DFT results

| compound | system | functional | remark | activation barrier [eV] | reverse barrier [eV] |
|---|---|---|---|---|---|
| otherwise clean Si(001)-2×1 under −3.0% in-plane strain | reaction SiH2* → SiH* + H* (decomposition of an adsorbed fragment; the group's H moves to a surface Si atom that is two bonds from its site) bridging the two atoms of one dimer (Si and Si), 2.22 nm² cell | r²SCAN+rVV10 | this method missed its lab check on barriers; the path was followed in a higher electronic state | 1.07 | 0.94 |